Simulation summary

Calculations on MoOCl4 adsorbed on SiO₂(101) (α-cristobalite, 4.9 Si-H/nm²) (1.63 nm² cell, gas at 10 Pa) with transition-state theory on rev-vdW-DF2//r2SCAN+rVV10 (remark: not checked against measurements) yield a common logarithm of the fraction of sites occupied by the intact molecule at equilibrium at 250 °C, disregarding reactions of -9.5.
With transition-state theory on r2SCAN+rVV10, we obtain for MoO2Cl2 adsorbed on a full inhibitor layer of acetylacetone (enol) (bound by Hacac → C5H7O2* + ½ H2; 3.4 per nm²) on bare TiN(100) (1.78 nm² cell, gas at 10 Pa) (remark: not checked against measurements; the adsorbed precursor is ionized, so this holds only at about one per cell; with estimated vibrations) a common logarithm of the fraction of sites occupied by the intact molecule at equilibrium at 400 °C, disregarding reactions of -5.2.
Calculations on tetrakis(dimethylamido)hafnium adsorbed on a full inhibitor layer of acetic acid (bound by AcOH + OH* → C2H3O2* + H2O; 5.4 per nm²), less one molecule per cell, on non-crystalline Al₂O₃ with 7.2 surface OH groups per square nanometer (1.11 nm² cell, gas at 10 Pa) with transition-state theory on HSE06-D3(BJ)//r2SCAN+rVV10 (remark: not checked against measurements; one patch of a glass that a learned potential made; the reference layer relaxed to a lower form; the slab has a lower form; with estimated vibrations) yield a common logarithm of the fraction of sites occupied by the intact molecule at equilibrium at 250 °C, disregarding reactions of -10.0.
With transition-state theory on rev-vdW-DF2//r2SCAN+rVV10, we obtain for MoO2Cl2 adsorbed on (0001) face of ruthenium with atomic oxygen adsorbed in one of every four hcp hollows (2×2 periodicity) (1.01 nm² cell, gas at 10 Pa) (remark: not checked against measurements) a common logarithm of the fraction of sites occupied by the intact molecule at equilibrium at 250 °C, disregarding reactions of 0.0.
Calculations on tetrakis(dimethylamido)hafnium adsorbed on a full inhibitor layer of trichloro(propyl)silane (bound by Si(nPr)Cl3 + H* → SiC3H7Cl2* + HCl; 2.5 per nm²), less one molecule per cell, on non-crystalline HfO₂ with 6.7 surface OH groups per square nanometer (1.19 nm² cell, gas at 10 Pa) with transition-state theory on r2SCAN+rVV10 (remark: not checked against measurements; one patch of a glass that a learned potential made; with estimated vibrations) yield a common logarithm of the fraction of sites occupied by the intact molecule at equilibrium at 250 °C, disregarding reactions of -6.9.
Calculations on tricarbonyl(trimethylenemethane)ruthenium adsorbed on a full inhibitor layer of HCOOH (bound by HCOOH + NH2* → CHO2* + NH3; 4.3 per nm²), less one molecule per cell, on NH₂/NH-terminated amorphous Si₃N₄ (4.3 NH₂/nm², 4.3 NH/nm²) (1.16 nm² cell, gas at 10 Pa) with transition-state theory on optB88-vdW//r2SCAN+rVV10 (remark: not checked against measurements; one patch of a glass that a learned potential made; the slab has a lower form; with estimated vibrations) yield a common logarithm of the fraction of sites occupied by the intact molecule at equilibrium at 250 °C, disregarding reactions of -6.9.
With transition-state theory on r2SCAN+rVV10, we obtain for HfCl4 adsorbed on a full inhibitor layer of (dimethylamino)trimethylsilane (bound by SiMe3(NMe2) → SiC5H14N* + ½ H2; 2.0 per nm²), less one molecule per cell, on bare W(110) (1.48 nm² cell, gas at 10 Pa) (remark: not checked against measurements; with estimated vibrations) a common logarithm of the fraction of sites occupied by the intact molecule at equilibrium at 250 °C, disregarding reactions of 0.0.